Al-doped 4H-SiC (P6₃mc, 1.56% of C sites substituted, 7.6×10²⁰ cm⁻³), dopants: neutral and periodic, site: hexagonal, neighbors: 4 Si, lattice: undoped r2SCAN, site symmetry: 3m, SOC: off by HSE06 on r²SCAN geometries (remark: not checked against measurements; another form is close in energy, and other methods may prefer it) → computed mean energy of the second-lowest minority-spin impurity band in the gap (above the valence band edge) 1.59 eV, computed bottom of the second-lowest minority-spin impurity band in the gap (above the valence band edge) 1.45 eV, computed top of the second-lowest minority-spin impurity band in the gap (above the valence band edge) 1.95 eV, filling of the second-lowest minority-spin impurity band in the gap 75 %, share on Al of the second-lowest minority-spin impurity band in the gap 21 %, share of the second-lowest minority-spin intragap impurity band carried by the host atoms adjacent to the Al dopant 33 %